Calculated properties

freestanding Al2O3 thin film with (100) surfaces and 3 cation layers derived from the bulk θ structure (C2/m), Miller indices referred to a 11.8 × 2.9 × 5.6 Å cell, clean surface | r²SCAN+rVV10 (remark: not checked against measurements) | surface stress along the cell's 2.90 Å edge (positive if tensile): 2.14 N/m | surface stress perpendicular to the cell's 2.90 Å edge (positive if tensile): 3.82 N/m | magnitude of the shear surface stress along the cell's 2.90 Å edge: 0.00 N/m